Formula, Space group, System, Method, Remark, Result
Sc3GeSe2, "Immm, #71", -, r2SCAN+rVV10, -, energy of formation -1.63 eV per atom
ordered GeSe0.5S0.5, "Pmc21, #26", (001) surface plane, DFT-r2SCAN, -, surface energy 0.11 J/m²
Al2SnO5, C2/c, -, DFT-r2SCAN, -, energy of formation -2.72 eV per atom
Li2InGaTe4, I-4, -, r2SCAN+rVV10, -, bulk modulus 30 GPa
BeNH, "P4/nmm, #129", temperature: 300, HSE06+D3, -, lattice thermal conductivity along c at 300 K by the Boltzmann equation in HSE06 11.18 W/(m K)
Al2Si7C7N2, P3m1, -, DFT-r2SCAN, -, calculated band gap 0.61 eV
Zr5Sc4, "P-6m2, #187", -, DFT-r2SCAN, -, shear modulus 50 GPa; Young's modulus 123 GPa
BiTe4I, "P3m1, #156", -, DFT-r2SCAN, without LO-TO splitting, top optical phonon 174 cm⁻¹